DFT results

r²SCAN with spin–orbit coupling predicts that free carriers (electrons) in Rb3PdH5 (P4/mbm, No. 127) has a Seebeck coefficient at 300 K (doping 1e+18 per cm³) of -591 μV/K, a Seebeck coefficient at 300 K (doping 1e+19 per cm³) of -397 μV/K, a Seebeck coefficient at 300 K (doping 1e+20 per cm³) of -229 μV/K and a Seebeck coefficient at 300 K (doping 1e+21 per cm³) of -103 μV/K.

HSE06 with spin–orbit coupling gives holes in germanium difluoride (Pnma, No. 62) a Seebeck coefficient at 300 K (doping 1e+18 per cm³) of 655 μV/K, a Seebeck coefficient at 300 K (doping 1e+19 per cm³) of 458 μV/K, a Seebeck coefficient at 300 K (doping 1e+20 per cm³) of 266 μV/K and a Seebeck coefficient at 300 K (doping 1e+21 per cm³) of 116 μV/K.

r²SCAN with spin–orbit coupling predicts that free carriers (electrons) in chalcopyrite silver aluminum selenide has a Seebeck coefficient at 300 K (doping 1e+18 per cm³) of -265 μV/K, a Seebeck coefficient at 300 K (doping 1e+19 per cm³) of -101 μV/K and a Seebeck coefficient at 300 K (doping 1e+20 per cm³) of -27 μV/K.

r²SCAN with spin–orbit coupling gives free carriers (electrons) in zinc oxide (R3m, No. 160) a Seebeck coefficient at 300 K (doping 1e+18 per cm³) of -284 μV/K, a Seebeck coefficient at 300 K (doping 1e+19 per cm³) of -115 μV/K and a Seebeck coefficient at 300 K (doping 1e+20 per cm³) of -32 μV/K.

HSE06 gives holes in PrAlH6 (R-3m) a Seebeck coefficient at 300 K (doping 1e+18 per cm³) of 591 μV/K, a Seebeck coefficient at 300 K (doping 1e+19 per cm³) of 394 μV/K, a Seebeck coefficient at 300 K (doping 1e+20 per cm³) of 204 μV/K and a Seebeck coefficient at 300 K (doping 1e+21 per cm³) of 82 μV/K.

r²SCAN with spin–orbit coupling gives free carriers (electrons) in aluminum phosphate (I-4, No. 82) a Seebeck coefficient at 300 K (doping 1e+18 per cm³) of -419 μV/K, a Seebeck coefficient at 300 K (doping 1e+19 per cm³) of -227 μV/K and a Seebeck coefficient at 300 K (doping 1e+20 per cm³) of -76 μV/K.

r²SCAN with spin–orbit coupling gives free carriers (electrons) in zinc titanium nitride (I-42d, No. 122) a Seebeck coefficient at 300 K (doping 1e+18 per cm³) of -455 μV/K, a Seebeck coefficient at 300 K (doping 1e+19 per cm³) of -261 μV/K, a Seebeck coefficient at 300 K (doping 1e+20 per cm³) of -97 μV/K and a Seebeck coefficient at 300 K (doping 1e+21 per cm³) of -23 μV/K.

r²SCAN with spin–orbit coupling predicts that holes in SrAlSiN3 (P2_1, No. 4) has a Seebeck coefficient at 300 K (doping 1e+18 per cm³) of 526 μV/K, a Seebeck coefficient at 300 K (doping 1e+19 per cm³) of 330 μV/K, a Seebeck coefficient at 300 K (doping 1e+20 per cm³) of 147 μV/K and a Seebeck coefficient at 300 K (doping 1e+21 per cm³) of 47 μV/K.